Calculated properties

SnZnAs2 (space group P-4m2, tetragonal) was studied in PET-OMat-S (machine-learned potential), where its relative energy vs. the I-42d polymorph equals -2.05 meV per atom.

Within PBEsol+D3(BJ), SiS2 (space group Pna2_1, orthorhombic) (remark: doubtful: it includes the strain energy of another functional's geometry) is found to have a relative energy vs. the I-42d polymorph of 23.78 meV per atom.

CuAu-ordered CuInTe2 (space group P-4m2) was studied in MS-B86bl (remark: doubtful: it includes the strain energy of another functional's geometry), where its relative energy vs. the I-42d polymorph equals 4.38 meV per atom.